First-principles data

According to DFT-HSE06, a boron substitutional on zinc in orthorhombic ZnSiN2 (1 in every 8 substituted) has a ΔE_sub of 3.5 eV.
According to PET-OMAD-S (machine-learned potential), As substituting for Si (site 4 of 4) in SnGe5Si2 (space group P3m1) (1 in 12) has a ΔE_sub of 0.4 eV.
According to optB88-vdW, S substituting for Se (site 1 of 2) in Pd3NiSe6 (space group R3) (1 in 24) (remark: doubtful: it includes the strain energy of another functional's geometry) has a ΔE_sub of -0.4 eV.
At the DFT (LDA) level, Ca_Ti in A15 AuTi3 (1 in every 24 substituted) (remark: doubtful: it includes the strain energy of another functional's geometry) shows a ΔE_sub of 2.2 eV.
At the DFT-r2SCAN level, Te_As (site 2 of 4) in Al5As4Sb (space group Cm, #8) (1 in every 20 substituted) (remark: doubtful) shows a ΔE_sub of 1.3 eV.
According to DFT-r2SCAN, Se_Sc in rocksalt scandium nitride (space group Fm-3m, #225) (1 in every 27 substituted) has a ΔE_sub of 8.4 eV.
At the DFT-r2SCAN level, Co substituting for Au in L10 AuCu (space group P4/mmm) (1 in 16) shows a ΔE_sub of 0.9 eV.
At the DFT-HSE06 level, I substituting for S (site 4 of 6) in a sheet of Sb3AsS6 (1 in 18) (remark: doubtful: it relaxed to a cell whose proportions differ from the given one's by over 8%) shows a ΔE_sub of 0.6 eV.
At the DFT-HSE06 level, F substituting for O (6-fold site) in Cs2CaCd2O4 (space group C2/m) (1 in 12) (remark: doubtful: it includes the strain energy of another functional's geometry) shows a ΔE_sub of -1.1 eV.
According to rVV10, As_Ge in orthorhombic copper germanate (space group Pmma, #51) (1 in every 8 substituted) (remark: not the ground state) has a ΔE_sub of 1.7 eV.
According to optB86b-vdW, Cr substituting for W in WTi2SiC4 (space group P3m1) (1 in 4) (remark: doubtful: it includes the strain energy of another functional's geometry) has a ΔE_sub of -0.5 eV.
According to DFT-HSE06, Pb_Sb in InSbO3 (space group R3m, #160) (1 in every 7 substituted) has a ΔE_sub of 2.4 eV.
At the PET-OMat-S (machine-learned potential) level, Co_Pd in CuPdPtFe (space group I-4m2, #119) (1 in every 8 substituted) shows a ΔE_sub of 0.4 eV.
At the DFT-HSE06 level, Ca_Pt in fluorite-type Sn2Pt (space group Fm-3m, #225) (1 in every 8 substituted) (remark: doubtful) shows a ΔE_sub of 3.1 eV.
According to r2SCAN+SOC, In_Mg in GaAgPtMg (space group F-43m, #216) (1 in every 8 substituted) (remark: doubtful: it includes the strain energy of another functional's geometry) has a ΔE_sub of 0.9 eV.
At the AM05 level, Pt_Rh (next to 1 As, 2 Rh and 5 Sn) in Sn3Rh4As (space group Pm, #6) (1 in every 16 substituted) (remark: doubtful: it includes the strain energy of another functional's geometry) shows a ΔE_sub of -0.2 eV.
According to DFT-r2SCAN, Br_Te (site 2 of 5) in Sb4STe5 (space group Pm, #6) (1 in every 20 substituted) (remark: doubtful: it includes the strain energy of another functional's geometry) has a ΔE_sub of -0.4 eV.
According to BEEF-vdW, As_Se (site 2 of 2) in Pb7S4Se3 (space group C2/m, #12) (1 in every 9 substituted) (remark: doubtful: it includes the strain energy of another functional's geometry) has a ΔE_sub of 1.9 eV.
According to DFT-PBEsol, Si substituting for Al (11-fold site) in CrPt2Al4 (space group C2/m) (1 in 24) has a ΔE_sub of 0.7 eV.
At the DFT-PBEsol level, Nb_Sb in Cu3SbS4 (space group Pmn21, #31) (1 in every 4 substituted) shows a ΔE_sub of -2.3 eV.
At the DFT-r2SCAN level, Cd_Ga (site 1 of 3) in AlGaAs2 (space group P3m1, #156) (1 in every 12 substituted) shows a ΔE_sub of 1.3 eV.
At the PET-OMat-S (machine-learned potential) level, Li substituting for Cr in L12 CrPt3 (space group Pm-3m) (1 in 8) shows a ΔE_sub of -0.7 eV.
At the DFT-PBEsol level, Ni_Cu in Al3Cu2Ba (space group Cmcm, #63) (1 in every 8 substituted) shows a ΔE_sub of -0.6 eV.
At the DFT-PBEsol level, In_Al in AlGaSc2N4 (space group P2/m, #10) (1 in every 4 substituted) shows a ΔE_sub of 3.4 eV.